We ran DFT-r2SCAN on the (0 0 1) face of WRuO<sub>4</sub> [P-42<sub>1</sub>m] (t<sub>film</sub> = 11.3 Å) and found that its surface energy is 1.8 J/m².
When the (110) surface of CsCl-type RuSi [Pm-3m] (12.3 Å film) is calculated with DFT-r2SCAN, the surface energy is 1.7 J/m².
We ran vdW-DF on the (110) surface of zinc-blende GaN [F-43m] (4.8 Å film) (remark: doubtful: it includes the strain energy of another functional's geometry) and found that its surface energy is 1.8 J/m².
We ran DFT-r2SCAN on the (001) surface of B20 PtAl [P213] (9.7 Å film) and found that its surface energy is 1.5 J/m².
We ran SevenNet-0 (machine-learned potential) on the (110) surface of NbP [I41md] (7.0 Å film) and found that its surface energy is 1.7 J/m².
We ran DFT-PBEsol on the (11-20) surface of Li2SbNbO6 [R-3] (10.3 Å film) and found that its surface energy is 1.2 J/m².
We ran SevenNet-l3i5 (machine-learned potential) on the (11-20) face of NbMoB<sub>4</sub> [P6/mmm] (t<sub>film</sub> = 9.2 Å) and found that its surface energy is 1.6 J/m².
We ran DFT-PBE on the (11-20) face of PbSnSSe [R3m] (t<sub>film</sub> = 6.4 Å) and found that its surface energy is 0.3 J/m².
When the (10-10) surface of anti-CdI2-type Ti2O [P-3m1] (12.9 Å film) is calculated with optB86b-vdW (remark: doubtful: it includes the strain energy of another functional's geometry), the surface energy is 2.9 J/m².
We ran DFT (LDA) on the (0 0 1) face of MnP-type platinum monogermanide (t<sub>film</sub> = 12.1 Å) and found that its surface energy is 1.5 J/m².
When the (1 1 0) face of β′-AuZn (t<sub>film</sub> = 9.0 Å) is calculated with DFT-PBEsol (remark: doubtful: it includes the strain energy of another functional's geometry), the surface energy is 1.0 J/m².
We ran PET-OMat-S (machine-learned potential) on the (0 0 1) face of WGe [P2<sub>1</sub>3] (t<sub>film</sub> = 5.0 Å) and found that its surface energy is 1.4 J/m².
We ran DFT-PBE on the (11-20) face of TiCuAl<sub>3</sub> [P3m1] (t<sub>film</sub> = 8.3 Å) (remark: doubtful: it includes the strain energy of another functional's geometry) and found that its surface energy is 1.3 J/m².
When the (0 0 1) face of monoclinic nickel diphosphide (t<sub>film</sub> = 12.1 Å) is calculated with DFT-r2SCAN, the surface energy is 1.8 J/m².
When the (10-10) face of lead monosulfide [P6<sub>3</sub>mc] (t<sub>film</sub> = 7.1 Å) is calculated with PW91 (remark: doubtful: it includes the strain energy of another functional's geometry), the surface energy is 0.2 J/m².
We ran DFT (LDA) on the (010) surface of IrAgTe4 [P21/c] (6.6 Å film) (remark: doubtful: it includes the strain energy of another functional's geometry) and found that its surface energy is 0.7 J/m².
We ran DFT-PBEsol on the (100) surface of Cs2S3 [Cmc21] (11.4 Å film) and found that its surface energy is 0.2 J/m².
When the (11-20) surface of MgCdZn2S4 [P3m1] (9.8 Å film) is calculated with PBE+D3(BJ) (remark: doubtful: it includes the strain energy of another functional's geometry), the surface energy is 0.6 J/m².
When the (1 0 0) face of rutile vanadium(IV) oxide [P4<sub>2</sub>/mnm] (t<sub>film</sub> = 11.3 Å) is calculated with DFT (LDA), the surface energy is 1.0 J/m².
When the (0001) face of Na3As-type trisodium antimonide (t<sub>film</sub> = 9.5 Å) is calculated with DFT-PBE, the surface energy is 0.3 J/m².
When the (10-10) face of indium(II) telluride [P6<sub>3</sub>/mmc] (t<sub>film</sub> = 11.2 Å) is calculated with MACE-MPA-0 (machine-learned potential), the surface energy is 0.2 J/m².
We ran PBE+D3 on the (11-20) surface of In2GaP3 [P3m1] (4.1 Å film) (remark: doubtful: it includes the strain energy of another functional's geometry) and found that its surface energy is 0.7 J/m².
We ran rigid-ion Morse (force field) on the (1 0 0) face of MgZnO<sub>2</sub> [Pmn2<sub>1</sub>] (t<sub>film</sub> = 6.6 Å) and found that its surface energy is 1.3 J/m².
We ran PET-OMat-S+D3(BJ) (machine-learned potential) on the (10-10) face of HfSiC<sub>2</sub> [P6<sub>3</sub>mc] (t<sub>film</sub> = 11.7 Å) and found that its surface energy is 1.4 J/m².